Compound	Space group	Case	Theory	Remark	Result
SiH3SiHSiH3 adsorbed on Co/Si-terminated CoSi(100) precovered with 1.9 (Cp) per nm²	-	1.56 nm² cell	RPBE//rev-vdW-DF2	the same calculation in rev-vdW-DF2 missed its lab check on clean surfaces; the clean surface's cell may differ in width	change in adsorption energy from the clean surface (positive if weaker) 0.60 eV
reaction (Cp)* → CHCHCHCHCH* on Co/Si-terminated CoSi2(110)	-	-	optB88-vdW//rev-vdW-DF2	not checked against measurements	reaction energy (each species adsorbed separately) 0.00 eV
the gas-phase dissociative electron attachment e⁻ + Mo(CO)5(thf) → Mo(CO)5⁻ + THF	-	thf: tetrahydrofuran	B2GP-PLYP-D3(BJ)//ωB97X-D3(BJ)	not checked against measurements	thermochemical threshold energy at 0 K -0.70 eV
the gas-phase dissociation SnCl3(hfac) → SnCl3 + hfac	-	hfac: hexafluoroacetylacetonato	PBE0-D3(BJ)//ωB97X-D3(BJ)	not checked against measurements	bond dissociation energy at 0 K 2.91 eV
HfC	Fm-3m, #225	vacancy-mediated iridium diffusion, on Hf's site, paired with a vacancy of Hf	RPBE on r2SCAN geometries	not checked against measurements; activation energies built on it missed their lab check	migration barrier (in all three dimensions) 5.25 eV; top of the highest hop in which the guest moves (above the lowest guest-vacancy pair) 4.38 eV
amorphous In-Zn oxide (In:Zn = 1:3)	-	Zn atom (neighbours O at 1.95, 1.99, 2.03 and 2.05 Å; nearest metal Zn at 2.94 Å; 2.12 Å from the defect) at an O vacancy (charge +2; the missing O was bonded to 1 In and 4 Zn; nearest metals Zn at 2.0 Å, Zn at 2.1 Å, Zn at 2.3 Å, In at 2.4 Å and Zn at 3.0 Å)	r²SCAN	not checked against measurements; a learned potential made the glass; includes a lasting rearrangement of the glass; without the cell's charged background, about 0.2 eV higher per unit of positive charge; with the core hole its sign may differ	initial-state Zn 1s binding-energy shift (relative to its element's mean in the defect-free film) 0.34 eV; initial-state Zn 1s binding-energy shift (relative to the same atom without the defect) 0.63 eV
Ru(0001), with a quarter layer of O in hcp hollows (2×2)	-	band of the C-H stretch of CH bonded to two C and Ru (8 modes per cell) at the reacting site after the step RuCp2 → C10H9Ru* + H* (RuCp2 dissociates at a C-H bond of a ring), 1.0 nm² cell	r2SCAN+rVV10	the product may have lower forms	mean length of the stretching bonds 1.081 Å; Cartesian force constant between the bond's two atoms (along the bond) 33.7 eV/Å²
Ni2Si	Pnma, #62	single additional Ta atom, having taken the site of one Ni, which it pushed off	r²SCAN	-	Bader charge of Ta 1.31 e; magnetic moment of Ta 0 μB; relaxation volume 27.2 Å³; shortest Ta-Si distance 2.53 Å; shortest Ta-Ni distance 2.61 Å
amorphous Ga-Zn oxide (Ga:Zn = 1:1)	-	Zn atom (with a share of the trapped electrons; neighbours O at 1.92, 1.99 and 2.00 Å; nearest metal Zn at 2.55 Å; 1.64 Å from the defect) at an O vacancy (charge 0; the missing O was bonded to 1 Ga and 3 Zn; nearest metals Zn at 1.6 Å, Zn at 1.6 Å, Zn at 1.9 Å, Ga at 2.2 Å and Ga at 3.2 Å)	HSE06 on r2SCAN geometries	such values missed their lab check; a learned potential made the glass	quadrupole coupling C_Q of ⁶⁷Zn -15.0 MHz; field-gradient asymmetry η 0.47
amorphous Ga-Zn oxide (Ga:Zn = 5:1)	-	O atom (bonded to 3 Ga at 1.82 to 1.99 Å), defect-free, quenched sample 4	r2SCAN with semicore states	such values missed their lab check; a learned potential made the glass	quadrupole coupling C_Q of ¹⁷O 4.90 MHz
amorphous indium-zinc oxide (5:1 In:Zn)	-	In atom (bonded to 5 O at 2.04 to 2.18 Å), defect-free, quenched sample 3	LAK on r2SCAN geometries	such values missed their lab check, which had only other elements; a learned potential made the glass	quadrupole coupling C_Q of ¹¹⁵In 109 MHz
vapor-phase conversion of Pt(CH3)2(CO)2 and OH into Pt(CH2)(CH3)(CO)2 and H2O by an abstraction mechanism	-	-	transition-state theory with Eckart tunneling on ωB97M-V//ωB97X-D3(BJ)	not checked against measurements; overstated, as the saddle lies below the reactants	log10 of the rate constant in cm³ molecule⁻¹ s⁻¹ (100 °C, high-pressure limit) -12.4; log10 of the rate constant in cm³ molecule⁻¹ s⁻¹ (200 °C, high-pressure limit) -12.4; log10 of the rate constant in cm³ molecule⁻¹ s⁻¹ (300 °C, high-pressure limit) -12.4; log10 of the rate constant in cm³ molecule⁻¹ s⁻¹ (400 °C, high-pressure limit) -12.4
Ta monomer at an A step (square microfacet) on Ni(111)	-	-	transition-state theory on r2SCAN+rVV10 with RPBE's prefactor	this method missed its lab check on barriers; the adatom is metastable, as it's lower once it enters or rearranges the surface	rate per path of hopping along the step's foot (25 °C) 1.4e+06 s⁻¹; rate per path of hopping along the step's foot (100 °C) 2.5e+07 s⁻¹; rate per path of hopping along the step's foot (250 °C) 6.8e+08 s⁻¹; rate per path of hopping along the step's foot (400 °C) 4.2e+09 s⁻¹
beta-Si3N4	-	vacancy–titanium defect pair (V_N–Ti_Si), charge +3, on the N site with 3 Si at 1.73 Å, atom: N with 2 Si at 1.73 Å and 1 Ti at 1.86 Å, 1.9 Å from the defect	HSE06 ΔSCF on r2SCAN geometries	such values missed their lab check	core-level N 1s binding-energy shift (relative to the same site in the perfect crystal) 1.05 eV; core-level N 1s binding-energy shift (relative to the mean over N's sites in the perfect crystal) 1.15 eV
reaction Si2Cl6* → 2 SiCl3* on Si-terminated NbSi2(10-12) precovered with 6.5 CH3 per nm²	-	1.53 nm² cell	rev-vdW-DF2	this method missed its lab check on clean surfaces' barriers; the surface itself rearranges; the layer rearranges into a higher form than its reference, and a lower one may exist; may include a further rebuilding of the surface; any barrier to entering the layer is left out; further bonds break past the saddle	energy of the transition state relative to the gas-phase reactant 1.27 eV
MoN	Pnma, #62	beryllium interstitial	optB86b-vdW on r2SCAN geometries	not checked against measurements; the perfect host can distort, which makes this less sure	solution energy (against bulk Be) 1.95 eV